Computed values

DFT (PBEsol) predicts that orthorhombic perovskite barium titanium oxide (+2% uniaxial strain along [010]) has an orientationally averaged effective hole mass (harmonic average) of 1.216 m0, a strain-induced change in total energy of 3.026 meV per atom and a uniaxial stress (+ tensile, − compressive) of 3.973 GPa.
PBE+D3(BJ) gives W2Mo2S5Se3 in Pm (+2.4% uniaxial strain along [100], other dimensions held) (remark: doubtful) an electron band mass of 0.65 m0.
DFT-LDA predicts that In2ClI in Amm2 (+1.2% biaxial strain in the (001) plane) has an orientationally averaged effective hole mass (harmonic average) of 0.259 m0, a strain-induced change in total energy of 1.168 meV per atom and a mean in-plane stress σ∥ (positive = tensile) of 0.514 GPa.
RPBE gives indium gallium zinc oxide in R3m, #160 (-0.8% biaxial strain in the (0001) plane) an orientationally averaged effective hole mass (harmonic average) of 1.145 m0.
DFT-LDA predicts that ordered InSe0.25S0.75 in Pm, #6 has an electron band mass of 0.20 m0.
DFT (r2SCAN) predicts that MoNiSi in F-43m has a DOS near EF (about ±0.2 eV) of 0.426 states/eV per atom, a mean Fermi speed of 1.730 10⁵ m/s, an electron spin polarization in an energy window around EF of 35.97 % and a maximum atom-resolved spin moment of 1.338 Bohr magnetons.
MACE-MPA-0 (machine-learned potential) gives S3 Sn1 Sr1 in Pnma, #62 (+3% uniaxial strain along [100]) a cell volume per atom of 24 Å3/atom.
SevenNet-0+D3(BJ) (machine-learned potential) predicts that Ge1 O8 Si1 Sn2 in Pm, #6 (+1.5% biaxial strain in the (001) plane, other dimensions held) has a strain-induced change in total energy of 7.188 meV per atom and a mean in-plane stress σ∥ (positive = tensile) of 7.079 GPa.
DFT-LDA gives ordered Ge0.75Si0.25O2 in R-3, #148 an E_form of -2.1 eV/atom.
PBE+U gives Co2 K2 O7 Si2 in P-31m, #162 an E_form of -2.3 eV/atom.
DFT (PBE) predicts that Cu1 Zr2 in C2/m, #12 (-2.4% biaxial strain in the (010) plane) has a DOS near EF (about ±0.2 eV) of 0.989 states/eV per atom.
DFT (PBEsol) gives elemental tin in Ia-3, #206 (-2% uniaxial strain along [001]) a theoretical density of 6.326 g/cm3, an average nearest-neighbor distance of 2.842 Å, a d_min(Sn–first shell) of 2.842 Å, a distance from tin to the furthest atom in its first coordination sphere of 2.850 Å and a mean transverse strain ε_trans of 0.636 %. When unstrained Sn (white (β), I41/amd) is measured, the density is 7.28 g/cm³ (298 K).